Calculations on a (10-10) slab of wurtzite Si0.5Ge0.5 (space group P63mc) (10.1-Å-thick slab passivated with hydrogen) with PET-MAD-S 1.6 (machine-learned potential) yield an excess energy per unit surface area vs. the bulk and free H2 molecules of 0.275 J/m^2.
Calculations on a (11-20) slab of hexagonal-diamond Ge (space group P63/mmc) (6.1-Å-thick slab passivated with hydrogen) with DFT (PBEsol) (remark: doubtful: it includes the strain energy of another functional's geometry) yield an excess energy per unit surface area vs. the bulk and free H2 molecules of 0.313 J/m^2.
With vdW-DF, we obtain for the (110) surface of 3C-SiC (space group F-43m) (18.6 Å film, hydrogen-capped) (remark: doubtful: it includes the strain energy of another functional's geometry) an excess energy per unit surface area vs. the bulk and free H2 molecules of -0.051 J/m^2.
Calculations on a (10-11) slab of Si-XII (19.8-Å-thick slab passivated with hydrogen) with DFT (PBE) yield an excess energy per unit surface area vs. the bulk and free H2 molecules of 0.112 J/m^2.